Formula, Case, Theory, Remark, ¹⁷O quadrupolar coupling constant C_Q [MHz]
amorphous form of InGaZnO4, "O atom (bonded to 1 In, 1 Ga and 1 Zn; 2.82 Å from the defect) at an O vacancy (charge 0; the missing O was bonded to 2 In and 1 Zn; nearest metals In at 1.8 Å, In at 1.8 Å, Zn at 2.9 Å, Zn at 3.4 Å and Ga at 3.6 Å)", LAK on r2SCAN geometries, such values missed their lab check; a learned potential made the glass, 3.69